Crystal & Case & Theory & Remark & Result \\
\hline
amorphous 1:1:2 indium-gallium-zinc oxide & O atom (bonded to 1 Ga and 3 Zn at 1.90 to 2.03 Å), no defects, quench #3 & r2SCAN & such values missed their lab check; a learned potential made the glass & C_Q (e²qQ/h) of ¹⁷O -1.15 MHz; quadrupolar asymmetry parameter η$_Q$ 0.64 \\
low-density amorphous InGaZnO$_4$ (5.24 g/cm³) & O atom (bonded to 2 In and 1 Ga; 3.72 Å from the defect) at interstitial H (charge -1; as H on metal; nearest metals In at 1.8 Å, In at 1.9 Å, Zn at 2.6 Å, Ga at 2.8 Å and In at 3.4 Å) & r2SCAN & such values missed their lab check; a learned potential made the glass; usually not the lowest form at this charge; includes a lasting rearrangement of the glass & C_Q (e²qQ/h) of ¹⁷O 5.37 MHz; quadrupolar asymmetry parameter η$_Q$ 0.39 \\
a-In-Ga-O (cation ratio In:Ga = 3:1) & O atom (bonded to 3 In at 2.03 to 2.10 Å), no defects, quench #4 & r2SCAN & such values missed their lab check; a learned potential made the glass & C_Q (e²qQ/h) of ¹⁷O 5.32 MHz; quadrupolar asymmetry parameter η$_Q$ 0.20 \\
amorphous In-Ga-Zn oxide (In:Ga:Zn = 2:1:3) & O atom (bonded to 1 In, 1 Ga and 2 Zn; 2.82 Å from the defect) at interstitial H (charge +1; as a hydroxyl; nearest metals Zn at 2.5 Å, Zn at 2.5 Å, In at 2.7 Å, Zn at 2.7 Å and In at 3.0 Å) & r2SCAN & such values missed their lab check; a learned potential made the glass; the sign means little, as η is near 1 & C_Q (e²qQ/h) of ¹⁷O -3.61 MHz; quadrupolar asymmetry parameter η$_Q$ 0.96 \\
amorphous In-Ga-Zn oxide (In:Ga:Zn = 2:1:2) & O atom (bonded to 2 In and 1 Zn; to 3 In and 1 Zn without the defect; 3.57 Å from the defect) at interstitial H (charge -1; as a hydroxyl; nearest metals In at 2.6 Å, Zn at 2.7 Å, In at 2.7 Å, In at 2.7 Å and In at 2.8 Å) & LAK on r2SCAN geometries & such values missed their lab check; a learned potential made the glass; it may ionize in a larger cell; metals trap two of the electrons, and in HSE06 such forms are almost never as stable as charge +1; includes a lasting rearrangement of the glass; the sign means little, as η is near 1 & C_Q (e²qQ/h) of ¹⁷O 2.24 MHz \\
amorphous 3:1:2 indium-gallium-zinc oxide & O atom (bonded to 3 In and 1 Zn at 1.94 to 2.33 Å), no defects, quench #1 & r2SCAN with semicore states & such values missed their lab check; a learned potential made the glass & C_Q (e²qQ/h) of ¹⁷O 1.71 MHz \\
amorphous 10:1:1 indium-gallium-zinc oxide & O atom (bonded to 2 In and 1 Ga; 3.04 Å from the defect) at an O vacancy (charge 0; the missing O was bonded to 2 In and 1 Zn; nearest metals In at 1.7 Å, In at 1.9 Å, Zn at 2.1 Å, In at 3.4 Å and In at 3.5 Å) & LAK on r2SCAN geometries & such values missed their lab check; a learned potential made the glass; it may ionize in a larger cell & C_Q (e²qQ/h) of ¹⁷O 3.65 MHz \\
a-Ga-Zn-O (cation ratio Ga:Zn = 5:1) & O atom (bonded to 2 Ga and 1 Zn at 1.83 to 2.07 Å), no defects, quench #2 & r2SCAN & such values missed their lab check; a learned potential made the glass & C_Q (e²qQ/h) of ¹⁷O 5.04 MHz; quadrupolar asymmetry parameter η$_Q$ 0.15 \\